A V_O-V_O pair in monoclinic hafnium dioxide (charge-state-specific ground-state geometry) was studied in DFT-r2SCAN (remark: the pair may not be bound; not checked against measurements), where its lowest principal value of the elastic dipole (positive if it expands the crystal) (charge +4, Fermi level at the valence band top) equals -1.5 eV, its middle principal value of the elastic dipole (positive if it expands the crystal) (charge +4, Fermi level at the valence band top) equals 3.6 eV and its highest principal value of the elastic dipole (positive if it expands the crystal) (charge +4, Fermi level at the valence band top) equals 21.4 eV.
Within DFT-HSE06, a N_C-F_C pair in 4H-silicon carbide (charge-state-specific ground-state geometry) (remark: the pair may not be bound; not checked against measurements) is found to have a lowest principal value of the elastic dipole (positive if it expands the crystal) (charge +2, Fermi level at the valence band top) of -7.6 eV, a middle principal value of the elastic dipole (positive if it expands the crystal) (charge +2, Fermi level at the valence band top) of -0.7 eV and a highest principal value of the elastic dipole (positive if it expands the crystal) (charge +2, Fermi level at the valence band top) of 15.2 eV.
Within DD-r2SCAN, a Ga_Si-Ga_Si pair in diamond cubic silicon in Fd-3m (charge-state-specific ground-state geometry) is found to have a lowest principal value of the elastic dipole (positive if it expands the crystal) (charge 0) of -2.3 eV, a middle principal value of the elastic dipole (positive if it expands the crystal) (charge 0) of 9.1 eV and a highest principal value of the elastic dipole (positive if it expands the crystal) (charge 0) of 9.1 eV.
Within DFT-HSE06, interstitial F in rutile GeO2 in P42/mnm (in the lowest form on its migration path) (remark: a rival form or path lies close; not checked against measurements) is found to have a lowest principal value of the elastic dipole (positive if it expands the crystal) (charge +1, Fermi level at the valence band top) of 11.6 eV, a middle principal value of the elastic dipole (positive if it expands the crystal) (charge +1, Fermi level at the valence band top) of 16.1 eV and a highest principal value of the elastic dipole (positive if it expands the crystal) (charge +1, Fermi level at the valence band top) of 25.4 eV.
A V_Nb-Pt_Nb pair in niobium metal in Im-3m (at the global minimum of its migration energy profile) was studied in RPBE (remark: the same calculation in PBEsol missed its lab check), where its lowest principal value of the elastic dipole (positive if it expands the crystal) equals -12.6 eV, its middle principal value of the elastic dipole (positive if it expands the crystal) equals -12.6 eV and its highest principal value of the elastic dipole (positive if it expands the crystal) equals -10.7 eV.
A C_O-B_Si pair in α-quartz silicon dioxide (charge-state-specific ground-state geometry) was studied in DFT-HSE06 (remark: the supercell may bias an open shell's anisotropy; not checked against measurements), where its lowest principal value of the elastic dipole (positive if it expands the crystal) (charge 0) equals -17.1 eV, its middle principal value of the elastic dipole (positive if it expands the crystal) (charge 0) equals 0.0 eV and its highest principal value of the elastic dipole (positive if it expands the crystal) (charge 0) equals 7.8 eV.
Within DFT-r2SCAN, interstitial H next to interstitial H in beta-Ga2O3 in C2/m (in its lowest form at each charge) (remark: the pair may not be bound; not checked against measurements) is found to have a lowest principal value of the elastic dipole (positive if it expands the crystal) (charge +2, Fermi level at the valence band top) of 5.2 eV, a middle principal value of the elastic dipole (positive if it expands the crystal) (charge +2, Fermi level at the valence band top) of 5.7 eV and a highest principal value of the elastic dipole (positive if it expands the crystal) (charge +2, Fermi level at the valence band top) of 8.6 eV.
An O_N-Mg_Al pair in w-aluminum nitride (charge-state-specific ground-state geometry) was studied in HSEsol (remark: not checked against measurements), where its lowest principal value of the elastic dipole (positive if it expands the crystal) (charge +1, Fermi level at the valence band top) equals 3.5 eV, its middle principal value of the elastic dipole (positive if it expands the crystal) (charge +1, Fermi level at the valence band top) equals 3.8 eV and its highest principal value of the elastic dipole (positive if it expands the crystal) (charge +1, Fermi level at the valence band top) equals 7.1 eV.
Within DD-r2SCAN, the point defect N_Si in zincblende Si0.5Ge0.5 (alloy with ordered site occupancies, energetically preferred defect structure taken separately for each charge) (remark: the same atoms are lower as another defect; not checked against measurements) is found to have a lowest principal value of the elastic dipole (positive if it expands the crystal) (charge -1, Fermi level at the valence band top) of -15.9 eV, a middle principal value of the elastic dipole (positive if it expands the crystal) (charge -1, Fermi level at the valence band top) of -15.9 eV and a highest principal value of the elastic dipole (positive if it expands the crystal) (charge -1, Fermi level at the valence band top) of 4.2 eV.
Within DD-r2SCAN, the point defect Rh_Si in β-silicon nitride (charge-state-specific ground-state geometry) (remark: the supercell may bias an open shell's anisotropy; not checked against measurements) is found to have a lowest principal value of the elastic dipole (positive if it expands the crystal) (charge 0) of 1.2 eV, a middle principal value of the elastic dipole (positive if it expands the crystal) (charge 0) of 10.2 eV and a highest principal value of the elastic dipole (positive if it expands the crystal) (charge 0) of 18.2 eV.
Within DD-r2SCAN, N on O's site next to N on O's site in rutile SnO2 in P42/mnm (in its lowest form at each charge) (remark: the supercell may bias an open shell's anisotropy; not checked against measurements) is found to have a lowest principal value of the elastic dipole (positive if it expands the crystal) (charge +2, Fermi level at the valence band top) of 3.1 eV, a middle principal value of the elastic dipole (positive if it expands the crystal) (charge +2, Fermi level at the valence band top) of 8.6 eV and a highest principal value of the elastic dipole (positive if it expands the crystal) (charge +2, Fermi level at the valence band top) of 16.9 eV.
The point defect Cu_Al in α-aluminium oxide in R-3c (charge-state-specific ground-state geometry) was studied in DD-r2SCAN (remark: the supercell may bias an open shell's anisotropy; not checked against measurements), where its lowest principal value of the elastic dipole (positive if it expands the crystal) (charge -1, Fermi level at the valence band top) equals 2.0 eV, its middle principal value of the elastic dipole (positive if it expands the crystal) (charge -1, Fermi level at the valence band top) equals 11.0 eV and its highest principal value of the elastic dipole (positive if it expands the crystal) (charge -1, Fermi level at the valence band top) equals 14.1 eV.